Calculated properties

At the HSE06 level, Rb2SiSb2 (Ibam) shows a longest center-to-vertex distance in the Si coordination polyhedron of 2.604 Å.

At the r²SCAN level, HfZr2NiSi4 (Pm) (biaxial ε∥ = -0.75%, (010) plane) shows a longest center-to-vertex distance in the Si coordination polyhedron of 3.231 Å and a strain along the (010) plane normal of 0.676 %.

According to r²SCAN, Sc2Nb2Fe2SiGe3 (Cm) (biaxial ε∥ = +0.75%, (100) plane) has a longest center-to-vertex distance in the Si coordination polyhedron of 2.778 Å and a strain along the (100) plane normal of -0.563 %.

At the r2SCAN+rVV10 level, Ge4SiC3 (Pmm2) (at 4 gigapascals) shows a longest center-to-vertex distance in the Si coordination polyhedron of 1.927 Å and a volumetric change of -10.08 %.

According to r²SCAN, Si6CSn4Ge (P1) (at 6 GPa) has a longest center-to-vertex distance in the Si coordination polyhedron of 2.595 Å and a volumetric change of -6.476 %.

According to r²SCAN, Ni2GeSi (P2_1/m) (biaxial ε∥ = -2%, (001) plane) has a longest center-to-vertex distance in the Si coordination polyhedron of 2.360 Å and a strain along the (001) plane normal of 2.083 %.

At the r²SCAN level, VNiSi (Pnma) (biaxial ε∥ = -2%, (010) plane) shows a longest center-to-vertex distance in the Si coordination polyhedron of 2.551 Å and a strain along the (010) plane normal of 2.487 %.

According to r²SCAN, Ti3PtSi4 (Pm) (+1.5% [001] uniaxial strain) has a longest center-to-vertex distance in the Si coordination polyhedron of 2.913 Å and a mean lateral strain ε_lat of -0.447 %.

According to r²SCAN, GeSi4C (Imm2) (+0.8% [010] uniaxial strain) has a longest center-to-vertex distance in the Si coordination polyhedron of 2.405 Å and a mean lateral strain ε_lat of -0.177 %.

At the r²SCAN level, orthorhombic MnCoSi (Pnma) (-2% uniaxial strain along [010]) shows a longest center-to-vertex distance in the Si coordination polyhedron of 2.562 Å and a mean lateral strain ε_lat of 0.561 %.

According to r²SCAN, Ir2Ni2Ge3Si (Pm) (biaxial ε∥ = -1.5%, (010) plane) has a longest center-to-vertex distance in the Si coordination polyhedron of 2.460 Å and a strain along the (010) plane normal of 1.791 %.

According to r²SCAN, NbPdSi (Pnma) (+1% [100] uniaxial strain) has a longest center-to-vertex distance in the Si coordination polyhedron of 2.756 Å and a mean lateral strain ε_lat of -0.322 %.

According to r²SCAN, HfTiSi4 (F222) (biaxial ε∥ = +1.2%, (001) plane) has a longest center-to-vertex distance in the Si coordination polyhedron of 3.309 Å and a strain along the (001) plane normal of -0.388 %.

At the r²SCAN level, HfSi4C4Sn (Cm) (biaxial ε∥ = -1.5%, (001) plane) shows a longest center-to-vertex distance in the Si coordination polyhedron of 1.930 Å and a strain along the (001) plane normal of 0.868 %.

According to r²SCAN, Ti2NbVSi4 (Pmmm) has a longest center-to-vertex distance in the Si coordination polyhedron of 2.919 Å.

At the r²SCAN level, Ag2SiS3 (P2_1/c) (+3% [010] uniaxial strain) shows a longest center-to-vertex distance in the Si coordination polyhedron of 2.183 Å and a mean lateral strain ε_lat of -1.129 %.

According to r²SCAN, TiCoRhSi (Cmmm) (at 10 gigapascals) has a longest center-to-vertex distance in the Si coordination polyhedron of 2.861 Å and a volumetric change of -3.872 %.

At the r²SCAN level, GeSi13 (Cm) (at 1 gigapascals) shows a longest center-to-vertex distance in the Si coordination polyhedron of 2.389 Å and a volumetric change of -1.016 %.